Calculated properties

Task: estimate the PBEsol result for Co substituting for Cu in CuAl5 (Cmmm) (1 in 6).
Answer: substitutional energy -0.57 eV

Q: What does r2SCAN give for the (10-10) surface plane of palladium silicide (Pd2Si) (P-62m) (16.8-Å-thick slab)?
A: The work function φ is 4.72 eV.
In experiments on Pd2Si (P-62m), the work function is 5.1 eV.

Task: estimate the r²SCAN+rVV10 result for the (001) surface plane of tetragonal barium peroxide (10.3-Å-thick slab).
Answer: surface energy 0.47 J/m²

Task: estimate the PBEsol result for the (010) surface plane of Si4C3Ge (Cm) (6.4-Å-thick slab).
Answer: computed minimum direct band gap 1.110 eV

Q: What does PBEsol give for Pb substituting for Al (next to 2 Cu and 2 Ru) in RuCu2Al6 (Cmmm) (Pb doping level: 4.17%)?
A: The unit-cell parameter a is 5.808 Å, the length of lattice vector b is 17.50 Å, the lattice parameter c is 5.823 Å, the avg. dopant–NN distance (4 neighbors) is 2.634 Å and the volume change per atom is 1.768 %.

Q: What does LDA give for a substitutional Mn dopant in silver (Ag) (1/27 substitution) (remark: doubtful)?
A: The average DOS within approximately ±0.4 eV of the Fermi level is 0.330 states/eV per atom.

Q: What does PBEsol give for the (100) surface plane of Co2NiSi6 (I4/mmm) (5.6-Å-thick slab)?
A: The average nearest-neighbor distance is 2.265 Å, the slab thickness between the outermost nuclei is 4.106 Å and the shortest interatomic distance is 2.230 Å.

Task: estimate the PBE result for the (11-20) surface of NiCoSi4 (R-3m) (7.6 Å film).
Answer: surface energy 1.48 J/m²